crystal, case, theory, remark, result
Cd-doped rocksalt ZnO with 41.7% of the cation sites substituted, "stress-free, one quasi-random Zn28Cd20O48 cell", PBEsol, not checked against measurements, a-axis lattice constant 4.473 angstrom
gas-phase dissociative ionization e⁻ + AlH2(nPr) → AlH(nPr)⁺ + H + 2 e⁻, -, r2SCAN-D4//ωB97X-D3(BJ), not checked against measurements, "Eth (thermochemical, 0 K) 9.74 eV"